{"compound": "monocalcium phosphate", "space_group": "P-1", "method": "r²SCAN shifted to the HSE06 gap", "refractive index at 589 nm in a direction 37° from the b axis": 1.56, "RI at 589 nm (vibration direction 19° from a)": 1.60, "refractive index at 589 nm in a direction 53° from the b axis": 1.61}
{"compound": "C20H12Cl2N2Pd", "space_group": "P-1", "method": "r²SCAN+rVV10 shifted to the HSE06 gap", "index of refraction at 589 nm for light polarized 54° from the c-axis": 1.72, "refractive index at 589 nm in a direction 27° from the b axis": 2.28, "index of refraction at 589 nm for light polarized 40° from the c-axis": 2.54}
{"compound": "AlCeRbS4", "space_group": "P21/m", "method": "r²SCAN+rVV10 shifted to the HSE06 gap", "index of refraction at 589 nm for light polarized 9° from the c-axis": 2.76, "refractive index (589 nm, nearly ⊥ bc plane)": 3.13, "b-axis refractive index at 589 nm": 3.43}
{"compound": "CaO6Y2Zr", "space_group": "R3", "method": "r²SCAN shifted to the HSE06 gap", "refractive index at 589 nm (E ⊥ c)": 1.96, "refractive index for 589 nm light polarised parallel to the c-axis": 1.92}
{"compound": "Rb3Pb2Br3Cl4", "space_group": "Imm2", "method": "r²SCAN shifted to the HSE06 gap + SOC", "real part of the refractive index for E ∥ a at 589 nm": 2.40, "b-axis refractive index at 589 nm": 2.04, "refractive index for 589 nm light polarised parallel to the c-axis": 2.04}
{"compound": "Cs2MnSnTe4", "space_group": "Fddd", "method": "r²SCAN+rVV10 shifted to the HSE06 gap", "real part of the refractive index for E ∥ a at 589 nm": 2.99, "b-axis refractive index at 589 nm": 2.70, "refractive index for 589 nm light polarised parallel to the c-axis": 3.09}
{"compound": "C20H32O6", "space_group": "C2", "method": "r²SCAN+rVV10 shifted to the HSE06 gap", "refractive index (589 nm, nearly ⊥ bc plane)": 1.55, "b-axis refractive index at 589 nm": 1.60, "index of refraction at 589 nm for light polarized 8° from the c-axis": 1.69}
{"compound": "C8H6Br2Cu2N4", "space_group": "P21/c", "method": "r²SCAN+rVV10 shifted to the HSE06 gap", "index of refraction at 589 nm for light polarized 45° from the c-axis": 1.92, "b-axis refractive index at 589 nm": 2.94, "RI at 589 nm (vibration direction 21° from a)": 3.25}